Simulation summary

According to DFT (r2SCAN), ordered PbSe<sub>0.25</sub>Te<sub>0.75</sub> (space group Cmmm) has a calculated band gap of 0.77 eV. At the hybrid DFT (HSE06) level, a (11-20)-oriented Ga<sub>4</sub>NP<sub>2</sub>Sb surface (space group P3m1) (7.6 Å thick) shows a calculated band gap of 1.44 eV. At the HSEsol level, the (10-10) surface of Y3Ir2NiAl3 (space group P-62m) (17.9 Å film) shows a calculated band gap of 0.00 eV. According to MS1, orthorhombic SnTi<sub>3</sub> has a calculated band gap of 0.00 eV.